Computed values

DFT (r2SCAN) run on barium aluminum hydride (Ba2AlH7) in C2/c, 600 K finished: lattice thermal conductivity within one 100 nm grain (a) = 1.8 W/(m K), lattice thermal conductivity within one 100 nm grain (b) = 1.4 W/(m K), lattice thermal conductivity within one 100 nm grain (c) = 1.6 W/(m K)
DFT (r2SCAN) run on yttrium cobalt boride (YCoB2) in Pnma, 600 K finished: lattice thermal conductivity within one 100 nm grain (a) = 7.2 W/(m K), lattice thermal conductivity within one 100 nm grain (b) = 8.4 W/(m K), lattice thermal conductivity within one 100 nm grain (c) = 7.7 W/(m K)
r2SCAN+U run on VSF3 in P2_1/c, 300 K finished: lattice thermal conductivity within one 100 nm grain (a) = 1.1 W/(m K), lattice thermal conductivity within one 100 nm grain (b) = 1.8 W/(m K), lattice thermal conductivity within one 100 nm grain (c) = 1.6 W/(m K)
DFT (r2SCAN) run on L-Mg2NF, 300 K finished: lattice thermal conductivity within one 100 nm grain (a) = 9.5 W/(m K), lattice thermal conductivity within one 100 nm grain (b) = 9.5 W/(m K), lattice thermal conductivity within one 100 nm grain (c) = 5.7 W/(m K)